Calculated properties

hybrid DFT (HSE06) run on orthorhombic Al1 In4 N5 (#44), -1.2% uniaxial strain along [010] finished: volume = 14 Å³ per atom
DFT-PBEsol run on rhombohedral Pb3 Si4 (#166) finished: volume = 28 Å³ per atom
DFT (r2SCAN) run on tetragonal Ga2 Nb1 Rh3 (#123) finished: volume = 14 Å³ per atom
r2SCAN+rVV10 run on Pb2GaNbO6 (P4/mmm) finished: volume = 13 Å³ per atom